Simulation summary

| crystal | symmetry | system | theory | remark | EA [eV] |
|---|---|---|---|---|---|
| cesium rubidium cadmium phosphide (CsRbCd2P2) | P-3m1, #164 | (11-20) facet, 6.6 Å thin film | mBEEF | - | 2.84 |
| Na4CdAs2 | R-3m | (11-20) surface, 12.8 Å film | r2SCAN meta-GGA | - | 3.07 |
| indium aluminum nitride (In2AlN3) | I-4m2, #119 | (1 0 0) facet, 5.1 Å thin film | HSE12 | - | 4.14 |
| magnesium tin arsenide (MgSn2As2) | - | (11-20) thin film, approximately 8 Å thick, indexed in the ordered unit cell, with Pb on the outermost Sn sites | DFT (PBEsol) | - | 4.42 |
| indium tin sulfide (In2SnS) | I-42d, #122 | (1 1 0) facet, 6.6 Å thin film | r2SCAN meta-GGA | - | 4.13 |
| Rb2MnHgCl6 | R-3 | (10-10) surface, 8.4 Å film | r2SCAN meta-GGA | not the ground state | 3.68 |
| In3GaP3Sb | Amm2, #38 | (0 1 0) facet, 20.9 Å thin film | HISS | - | 4.04 |
| Sb4SSeTe4 | Cm, #8 | nanosheet, thickness of 2 layers | rev-vdW-DF2 | doubtful | 4.31 |
| CdHg2SeO6 | P-1, #2 | (1 0 0) facet, 11.9 Å thin film | WC | - | 5.58 |
| In5PAs2Sb2 | I-4m2, #119 | (1 0 0) facet, 8.8 Å thin film | r2SCAN meta-GGA | - | 3.93 |
| zirconium sulfide (ZrS3) | P2_1/m, #11 | nanosheet, thickness of 2 layers | DFT-LDA | - | 5.15 |
| CaPb2O2Cl2 | - | neutral Cl vacancy (V_Cl) in a sheet, 35-atom host supercell | HSE06 hybrid DFT | doubtful | 2.96 |